Crystal  System  Functional  Shortest centre–ligand V–Cl bond distance [angstrom]  Longest V–Cl distance from the central atom to a ligand [angstrom]  r(V-O) [angstrom]  Minimum bond angle θ(Cl–V–Cl) [degrees]  Largest ∠Cl–V–Cl [degrees]  Smallest angle subtended at vanadium by its chlorine and oxygen neighbours [degrees]
gaseous VCl3(OSiMe3)  name: trichloro(trimethylsiloxo)vanadium  ωB97X-D3(BJ)  2.140  2.159  1.687  105  110  105